Simulation summary

Compound	Symmetry	System	Theory	Remark	Formation energy [eV]
silica	Cm, monoclinic	neutral missing O atom (V_O) (site 8 of 14), supercell of 36 atoms, under oxygen-rich conditions	PBE	doubtful	5.1